When rutile-type silicon dioxide(110) surface (5.9 Å film) is calculated with GGA-PBE (remark: doubtful: it includes the strain energy of another functional's geometry), the surface energy is 0.77 J/m2. Measurements on SiO2 (phase not stated) find a mean surface energy of 0.3 J/m².
We ran r2SCAN+rVV10 on CoNiSi₂(110) surface [P4/mmm] (11.8 Å film) (remark: doubtful: it includes the strain energy of another functional's geometry) and found that its surface energy is 1.16 J/m2.